DFT results

| compound | space group | case | functional | remark | result |
|---|---|---|---|---|---|
| LiAgCl₂(112̄0) surface | R3m | 6.0 Å film | r2SCAN | doubtful: it includes the strain energy of another functional's geometry | surface energy per unit area 0.2 J m⁻² |
| NbVO₅ | Cc | neutral Nb vacancy, 28-atom cell | PBE+U | doubtful | calculated maximum gap around the Fermi energy 1.007 eV |
| Ag₂CuSn | Pmn2₁ | - | optB88-vdW | - | average DOS within approximately ±0.2 eV of the Fermi level 0.266 states/eV per atom |
| Ca₂PbO₄ (calcium orthoplumbate) | Pbam | (0 1 0) slab, 9.9 Å film | PBE | - | surface energy per unit area 1.0 J m⁻² |
| Au₄Al₅Zn₃ | P4̄2m | neutral Al vacancy (site 1 of 4), 24-atom cell | PBE | - | average DOS within approximately ±0.4 eV of the Fermi level 0.336 states/eV per atom |
| calcite-type scandium orthoborate | - | Sn-on-Sc substitution, 25% Sn | LDA | - | calculated maximum gap around the Fermi energy 2.137 eV; calculated HOMO-LUMO gap 0.000 eV |
| Hf₄Zr₆AlVN₁₂ | C2 | - | r2SCAN | doubtful: it includes the strain energy of another functional's geometry | heat of formation -1.8 eV per atom |
| ordered Ga₀.₅Al₀.₅Sb(112̄0) surface | R3m | 8.7 Å film | HSE06@PBE | - | ionization potential 4.9 eV |
| FeCoNi | Imm2 | (010) surface, 7.0 Å film | PBEsol | - | average DOS within approximately ±0.2 eV of the Fermi level 1.185 states/eV per atom; spin polarization P close to the Fermi level -69.33 %; highest spin magnetic moment among all atomic sites 2.798 μ_B |
| TiTaSi₂ | R3̄m | - | PET-OMat-S (machine-learned potential) | - | Hill-averaged shear modulus G_H 35.42 GPa; Young's modulus (Voigt–Reuss–Hill average) 97.23 GPa; elastic tensor component C11 183.9 GPa; elastic tensor component C12 81.23 GPa; elastic tensor component C13 118.1 GPa; elastic tensor component C33 141.9 GPa |
| La₄Sb₃ | I4̄3d | neutral interstitial B atom, 28-atom cell | PBEsol | - | maximum host-atom displacement 0.276 Å |
| AuIn₄ | Ccce | - | MACE-MPA-0 (machine-learned potential) | - | atomic volume 26 Å^3/atom |